With hybrid DFT (HSE06), we obtain for TaRuB [Pmma, no. 51] (r2SCAN structure, axes b < c < a) a ballistic-limit conductance per cross-sectional area, current crossing the (111) plane of 0.688 ×10¹⁵ S/m². Calculations on titanium-site platinum (PtTi) in titanium monosilicide [Pnma, no. 62] with DFT (PBEsol) (remark: not checked against measurements) yield a formation energy relative to the most stable Pt site in the extreme Ti-rich limit, where a native defect has zero formation energy of 4.12 eV, a formation energy relative to the most stable Pt site in the extreme Si-rich limit, where a native defect has zero formation energy of 0.00 eV and a defect formation energy relative to the lowest-energy Pt site, with chemical potentials halfway between their extremes of 0.79 eV. Calculations on a C atom (in C10H14IrO4; bonded to H and 2 C; one of 2 alike) of the adsorbed product of the step N-H* + Ir(acac)3 → N-Ir(acac)2* + Hacac on NH2- and NH-covered beta-phase Si3N4(0001) (6.0 and 6.0 per nm², respectively) (coverage 0.67 per nm²) with HSE06 ΔSCF on r²SCAN+rVV10 geometries (remark: not checked against measurements; the product may have lower forms; less sure, as electrons probably drifted into a level that the hole pulls down) yield a core-level C 1s binding-energy shift (relative to C bonded to H and 2 C in gaseous Ir(acac)3) of -0.65 eV. Calculations on CH2C on the Ni/Si-terminated NiSi(111) surface at an initial Si adatom coverage of 13.0 nm⁻² (1.16 nm² cell) with r²SCAN+rVV10//rev-vdW-DF2 (remark: the same calculation in rev-vdW-DF2 missed its lab check on clean surfaces) yield a formation energy relative to CH4(g) and H2(g) of 2.45 eV and an adsorption energy penalty vs. the clean surface (positive = weaker binding) of 0.51 eV. Calculations on Mg,O-codoped wurtzite Al0.67Sc0.33N with 2.08% of the cation sites occupied by Mg and 2.08% of the anion sites by O (stress-free, one quasi-random Al31Sc16MgN47O cell, uniform polarization reversal through the layered hexagonal structure) with DFT (r2SCAN) yield a spontaneous polarisation along c, taken as half the switched charge of 109.3 μC cm⁻². With a collision-limit estimate on r²SCAN-D4//PBE0-D3(BJ), we obtain for the gas-phase reaction Ta(NtBu)(OtBu)3 → Ta(NtBu)(OtBu)2 + OtBu (remark: not checked against measurements) an upper-limit estimate of log10(k_∞ / s⁻¹) at T = 200 °C of -30.1, an upper-limit estimate of log10(k_∞ / s⁻¹) at T = 300 °C of -21.0 and an upper-limit estimate of log10(k_∞ / s⁻¹) at T = 400 °C of -14.6. Calculations on the aqueous oxidation of the Si-Ge bond of SiH2(GeH3)-GeH3 (a cluster model of SiGe) by ClO⁻ (3 further explicit waters, etchant at 1 mol/L, multistep oxidation) with PBE0-D3(BJ)/SMD//B3LYP-D4 (remark: this method missed its lab check) yield a ΔG of the reactant complex vs. separated reactants (25 °C) of 30.9 kJ/mol, a free energy of the Si–O bond-forming transition state TS1 relative to the isolated reactants at 25 °C of 50.1 kJ/mol, a relative Gibbs energy of the intermediate adduct (25 °C, separated reactants taken as zero) of 43.0 kJ/mol, a Gibbs energy of the second transition state relative to the separated reactants (Ge-O forms, Si-Ge breaks and O-Cl breaks, 25 °C) of 51.1 kJ/mol and a relative free energy of the product complex (PC) at 25 °C, with the sum of the isolated reactants set to zero of -353.4 kJ/mol. With PBEsol (partly with r²SCAN force constants) + T-matrix and Boltzmann transport, we obtain for nitrogen-site bromine (BrN) in w-aluminium nitride (charge +2, no free-carrier scattering, 1e20 defects/cm³, 300 K, relaxation-time approximation) (remark: the same calculation in r2SCAN missed its lab check on dopants that give free carriers; the defect's scattering is probably a little low) a frequency below which phonons carry 50% of the heat of 3.0 THz and a phonon MFP at 50% thermal conductivity accumulation of 230 nm.